Simulation summary

According to r2SCAN+rVV10, a free-standing (-111) film of 6 cation layers cut from monoclinic (P21/c) ZrO2 (bare, doped with 1 Nb for Zr and 1 N for O per 44 Å² cell, dopants in the outermost cation layer) (remark: not checked against measurements) has a minimum separation d_min between niobium and nitrogen atoms of 1.89 Å and a mean Δ(bond vector) far from dopants of 0.01 Å.